Calculated properties

When a surface W atom (bonded to 10 W, and to 2 Si of the adsorbate; level with the adsorbate-free surface's top heavy atom) beside reacted Si2Cl6 (split into ClSi (on W), Cl2Si (on W) and 3 × Cl (on W)) on bare W(110) (coverage 0.88 per nm²) is calculated with r2SCAN ΔSCF on r2SCAN+rVV10 geometries (remark: its lab check passed, but had no case like this; other products may be lower), the core-level W 4f7/2 binding energy (from the Fermi level, calibrated to one measured line) is 30.95 eV, the core-level W 4f7/2 binding-energy shift (relative to the substrate's own line) is -0.44 eV, the initial-state part of the W 4f7/2 shift (relative to the substrate's own line) is -0.44 eV and the final-state (screening) part of the W 4f7/2 shift (relative to the substrate's own line) is 0.00 eV.